Computed values

Q: What does r²SCAN give for LiHC2O2 (P-1)?
A: The elastic constant C44 is 24.9 GPa, the elastic constant C55 is 25.9 GPa, the elastic constant C66 is 11.8 GPa, the elastic constant C14 is 5.2 GPa, the elastic constant C15 is 7.8 GPa and the elastic constant C16 is -1.1 GPa.

Task: estimate the r²SCAN shifted to the HSE06 gap result for RbLiLa2O4 (Cmcm).
Answer: n_a(589 nm) 1.91, n (E ∥ b, λ = 589 nm) 1.89 and index of refraction for c-polarized light (589 nm) 1.91

Q: What does r²SCAN give for Pd4PtAu4 (I4/mmm)?
A: The average Bader volume of Pd is 14.9 Å3, the average Bader volume of Pt is 17.0 Å3 and the average Bader volume of Au is 17.0 Å3.

Task: estimate the r²SCAN result for RbKOsF6 (P312).
Answer: shortest Os–F distance 1.95 Å, shortest K–F distance 2.61 Å and shortest Rb–F distance 2.84 Å

Task: estimate the r²SCAN result for HfNb2B6 (P6/mmm).
Answer: E_form -0.86 eV/atom

Task: estimate the r²SCAN result for spodiosite-type Ca2(AsO4)Cl.
Answer: shortest As–O distance 1.68 Å, shortest Ca–O distance 2.33 Å and shortest Ca–Cl distance 2.81 Å

Task: estimate the r²SCAN result for Mg2Cu2Al3 (C2/m).
Answer: real permittivity ε′ at 633 nm -8.3 and imaginary permittivity ε″ at 633 nm 29

Q: What does r²SCAN give for LaY2Ga (P4/mmm)?
A: The Drude plasma frequency is 3.40 eV, the r.m.s. Fermi speed is 4.88 ×10⁵ m/s, the figure of merit ρ_0λ is 22.8 ×10⁻¹⁶ Ω m², the ħω_p,min is 1.28 eV, the highest plasma frequency ω_p in any direction is 4.07 eV and the figure of merit ρλ along the optimal transport axis is 16.2 ×10⁻¹⁶ Ω m².

Q: What does r²SCAN+rVV10 give for Rb2NiAs2 (Cmcm)?
A: The average Bader volume of Rb is 28.5 Å3, the average Bader volume of Ni is 15.9 Å3 and the average Bader volume of As is 33.9 Å3.

Task: estimate the r²SCAN result for YMg9Zn2 (I41/amd).
Answer: electronic density of states at the Fermi level N(E_F) 0.39 per eV per atom

Q: What does r²SCAN+rVV10 give for KIBrF (R3m)?
A: The unsigned quadrupole coupling constant (QCC) of I is 3109 MHz, the I NQR frequency ν_NQR (highest line) is 933 MHz, the principal EFG component V_zz at the Br site is 55.8 ×10²¹ V/m², the Br-site field-gradient asymmetry parameter is 0.00, the unsigned quadrupole coupling constant (QCC) of Br is 417 MHz and the Br NQR frequency ν_NQR (highest line) is 208 MHz.

Task: estimate the r²SCAN result for NaAlTi3O8 (Cm).
Answer: electron density-of-states effective mass 5.1 m₀, effective density of states in the conduction band at room temperature 2.9e+20 per cm³, energy offset of the second conduction band from the first 0.24 eV, hole effective mass m_p* 4.1 m₀, m*_DOS,h 5.5 m₀ and hole effective density of states (Nv) at room temperature 3.2e+20 per cm³

Q: What does r²SCAN+U give for CsLuFeO3 (Cmcm)?
A: The principal EFG component V_zz at the Cs site is 9.89 ×10²¹ V/m², the Cs-site field-gradient asymmetry parameter is 0.14, the unsigned quadrupole coupling constant (QCC) of Cs is 0.820 MHz, the Cs NQR frequency ν_NQR (highest line) is 0.175 MHz, the principal EFG component V_zz at the Lu site is -19.5 ×10²¹ V/m² and the Lu-site field-gradient asymmetry parameter is 0.56.

Task: estimate the r²SCAN result for Sc3Rh2Si3 (Cmcm).
Answer: occupation n_3d per Sc atom 1.8, band center ε_3d − E_F of occupied Sc states -2.12 eV, occupation n_4d per Rh atom 8.4, band center ε_4d − E_F of occupied Rh states -3.24 eV, occupation n_3p per Si atom 3.1 and band center ε_3p − E_F of occupied Si states -3.33 eV

Q: What does r²SCAN give for K2ZnPH (P21/m)?
A: The average QTAIM charge of K is 0.77 e, the average QTAIM charge of Zn is 0.43 e, the average QTAIM charge of P is -1.39 e and the average QTAIM charge of H is -0.59 e.

Task: estimate the r²SCAN result for ZrCo2Ga5 (I4/mmm).
Answer: unsigned quadrupole coupling constant (QCC) of Co 18.0 MHz and Co NQR frequency ν_NQR (highest line) 3.86 MHz